Ru [No. 194], substitutional-interstitial Cu-B pair (Cu on the Ru site), 96-site supercell, pair separation 1.94 Å, 2 common host neighbors, B coordinated by 5 Ru; r²SCAN; minimum B-Ru distance: 2.01 Å